When a zinc–oxygen divacancy (V_Zn–V_O) in wurtzite zinc oxide (charge +1, spin 1/2, about C1 symmetry, nucleus: Zn with 4 O at 1.93 to 2.00 Å, 2.0 Å from the atom with the most spin, the higher in isotropic coupling's size of 2 such) is calculated with PBEsol on HSE06 geometries, the quadrupole coupling eQVzz/h of ⁶⁷Zn is 7.08 MHz and the net spin on the atom (in its Voronoi cell) is 0.017 electrons.